First-principles data

HSE06 gives SnHfSi2O8 [Cmm2, no. 35] an energy of formation of -2.55 eV/atom. r2SCAN+SOC gives C7Ge4Si [P3m1] an energy of formation of 0.80 eV/atom. Measurements on V2O4 (P21/c) find a formation enthalpy of -342 kcal/mol (298 K). rSCAN predicts that VO2 [Fm-3m] (remark: doubtful: it includes the strain energy of another functional's geometry) has an energy of formation of -2.27 eV/atom. RPA@r2SCAN predicts that Ti2MoPt [Fm-3m, no. 225] has an energy of formation of -0.66 eV/atom.